1. rearranged amorphous Si3N4 with F and NH, one impact of a neutral 50 eV Ar atom, incident at 75° from the normal, on a line that passes 0.80 Å from H 0.7 Å above the top and 1.53 Å from N at the top, slab at 0 K: r²SCAN molecular dynamics (remark: one trajectory, not a mean; a learned potential made the glass) maximum recoil energy of any N target atom 1.93 eV, maximum recoil energy of any F target atom 9.94 eV, maximum recoil energy of any H target atom 2.20 eV